DFT results

TaMnGe in Pnma by r2SCAN + SOC => anisotropy constant K 1.55 MJ/m³, E_MCA 0.43 meV per magnetic atom, μ₀H_a 6.8 T, magnetic hardness parameter κ 2.45, upper bound on (BH)_max 64 kJ/m³
GdScV2O8 in I-4m2, no. 119 by r2SCAN + SOC => anisotropy constant K 0.13 MJ/m³, E_MCA 0.12 meV per magnetic atom
Rh2MnSb in I4/mmm, no. 139 by r2SCAN + SOC => anisotropy constant K -0.27 MJ/m³, E_MCA -0.10 meV per magnetic atom
YFe2AsN in Cmcm, no. 63 by r2SCAN + SOC => anisotropy constant K 0.62 MJ/m³, E_MCA 0.14 meV per magnetic atom
V2RhPd in P4/mmm, no. 123 by r2SCAN + SOC => anisotropy constant K 0.42 MJ/m³, E_MCA 0.072 meV per magnetic atom
MnFe3 in P63/mmc by r2SCAN + SOC => anisotropy constant K -0.24 MJ/m³, E_MCA -0.018 meV per magnetic atom
RhPd7Pt4 in P-3m1, no. 164 by r2SCAN + SOC => anisotropy constant K 2.81 MJ/m³, E_MCA 3.2 meV per magnetic atom, μ₀H_a 23 T, magnetic hardness parameter κ 6.05, upper bound on (BH)_max 19 kJ/m³
Sr2CoPtN in P4/mmm by r2SCAN + SOC => anisotropy constant K -0.64 MJ/m³, E_MCA -0.40 meV per magnetic atom
CrNi2Pt in I-4m2, no. 119 by r2SCAN + SOC => anisotropy constant K -5.52 MJ/m³, E_MCA -1.7 meV per magnetic atom, μ₀M_spin 0.09 T
V2Ir3Pt3 in P-6m2, no. 187 by r2SCAN + SOC => anisotropy constant K -0.045 MJ/m³, E_MCA -0.032 meV per magnetic atom
ordered Hf0.75Zr0.25Co in R-3m, no. 166 by r2SCAN + SOC => anisotropy constant K -0.026 MJ/m³, E_MCA -0.0052 meV per magnetic atom
Fe3Rh4Ga in P4/mmm, no. 123 by r2SCAN + SOC => anisotropy constant K -0.18 MJ/m³, E_MCA -0.039 meV per magnetic atom
V6FeCo in P4/mmm by r2SCAN + SOC => anisotropy constant K 0.013 MJ/m³, E_MCA 0.0010 meV per magnetic atom
Co4NiIr4 in I4/mmm by r2SCAN + SOC => anisotropy constant K 3.07 MJ/m³, E_MCA 0.54 meV per magnetic atom
MgTiCoPt in F-43m by r2SCAN + SOC => anisotropy constant K -1.32 MJ/m³, E_MCA -0.48 meV per magnetic atom
CrPd4Au in Pmmm, no. 47 by r2SCAN + SOC => anisotropy constant K 0.31 MJ/m³, E_MCA 0.18 meV per magnetic atom